Calculations on ordered In₀.₅Al₀.₅Sb in P-4m2 with GW (G0W0 from PBE) yield a calculated energy band gap of 1.14 eV.
With PBE, we obtain for Ni2AsBr in P-6m2 (on the lattice of Ni2PBr) a calculated energy band gap of 0.00 eV.
Calculations on a 2D sheet of Sb₂SeTe₂ with r²SCAN yield a calculated energy band gap of 0.84 eV.
Calculations on Sr₂Pd₅Cd₅ in P-6m2 with rSCAN yield a calculated energy band gap of 0.00 eV.